DFT results

We ran r²SCAN on Mn6Be7 [R-3m] and found that its maximum local magnetic moment is 2.86 μB, its μ_0M is 0.00 T, its magnitude of the spin polarisation P at the Fermi energy is 0.0 % and its energy by which FM order is favored over the best competing order is -59 meV per magnetic atom.
We ran r²SCAN on Sc3Sn2 [Pnma] (remark: the magnetic order is undecided) and found that its maximum local magnetic moment is 0.18 μB, its μ_0M is 0.07 T, its magnitude of the spin polarisation P at the Fermi energy is 31 % and its energy by which FM order is favored over the best competing order is 1 meV per magnetic atom.
We ran r²SCAN on manganese antimony nitride [P-4m2] and found that its maximum local magnetic moment is 3.78 μB, its μ_0M is 0.00 T, its magnitude of the spin polarisation P at the Fermi energy is 0.0 % and its energy by which FM order is favored over the best competing order is -335 meV per magnetic atom. Experiment gives Mn3SbN (T1 tetragonal (c/a > 1), P4/mmm) an ordered moment of 4.3 μB (for Mn, Mn(I,II) sites, total moment, neutron diffraction).
We ran r²SCAN on LiTh2Co3 [P63/mmc] and found that its maximum local magnetic moment is 1.60 μB, its μ_0M is 0.00 T, its magnitude of the spin polarisation P at the Fermi energy is 0.0 % and its energy by which FM order is favored over the best competing order is -7 meV per magnetic atom.